DFT results

At the WC level, LaB4C4 (P-6m2, no. 187) (remark: doubtful: the cell and its end members may not have kept one structure) shows a LaC8–LaB8 mixing energy (P6/mmm endmembers as reference) of -328.8 meV/atom.